We ran r2SCAN+U on lithium manganese(II) phosphate [Cmcm] and found that its effective hole mass parallel to a is 3.1 m₀, its hole mass along the b-axis is 6.9 m₀ and its hole eff. mass (c direction) is 8.5 m₀. When Zr3Co2NiAl3 [P-62m] is calculated with DFT (r2SCAN), the electron occupation of the 3p subshell per aluminum atom is 2.4 and the EF-referenced center of mass of the occupied Al 3p partial DOS is -2.85 eV. We ran DFT (r2SCAN) on Ba₃SrGe₂O₈ [P3̄m1] and found that its bulk-to-shear modulus ratio is 2.64, its longitudinal sound velocity vL is 4.55 km/s, its speed of sound (transverse waves) is 2.28 km/s, its mean sound velocity vm is 2.56 km/s, its Debye temperature is 297 K and its κL,min is 0.77 W/mK. When the Pd-Cu-Au compound Pd₂CuAu [R3m] is calculated with DFT (r2SCAN), the ρ × λ (worst axis) is 16.1 ×10⁻¹⁶ Ω m².